PtRu4 (P63/mmc) by rMS-RPBEl => calculated band gap Eg 0.00 eV
AlPdZr2, (110) thin film, around 11 angstroms thick, outermost aluminum swapped out for indium by r2SCAN => vacuum work function 3.99 eV
Nb5Au (Cmmm), (100) surface, 4.6 Å film by vdW-DF3-opt1 (remark: doubtful: it includes the strain energy of another functional's geometry) => specific surface energy 2.26 J m-2
ZnNi2Mn (P4/mmm), V_Mn[0] center, 32 atoms per supercell, pure elements as reference by r2SCAN => energy of formation 2.41 eV
GaCuY2 (P4/mmm), (110) surface, 7.3 Å thick layer by LDA => calculated band gap Eg 0.00 eV
Pd7Pt5 (Cm), V_Pt[0] center (site 1 of 5), Pd-rich limit, 36-atom supercell by HSE06 (remark: doubtful: it includes the strain energy of another functional's geometry) => energy of formation 1.03 eV
PtIr2, (010) thin film, around 12 angstroms thick, outermost iridium swapped out for copper by HSEsol => vacuum work function 5.05 eV
Al2Ni3PdHf2 (P3m1), (11-20) surface, 8.2 Å thick layer by r2SCAN => specific surface energy 2.15 J m-2